Calculated properties

Task: estimate the LDA result for the (110) surface of chalcopyrite CdGeAs2 [I-42d] (6.3 Å film).
Answer: VBM depth below vacuum 5.36 eV

Q: What does r²SCAN give for a (11-20)-oriented wurtzite magnesia surface (film 8.3 angstroms in thickness)?
A: The VBM depth below vacuum is 5.81 eV.
In experiments on MgO (Fm-3m), the ionisation energy is 9.1 eV (UPS).

Task: estimate the GGA-PBE result for the (110) surface of Na2HgO2 [I4/mmm] (9.8 Å film).
Answer: VBM depth below vacuum 4.82 eV

Q: What does PBE+D3(BJ) give for a sheet of monoclinic TeCrO6 [Pm] (1 monolayer) (remark: doubtful)?
A: The VBM depth below vacuum is 7.95 eV.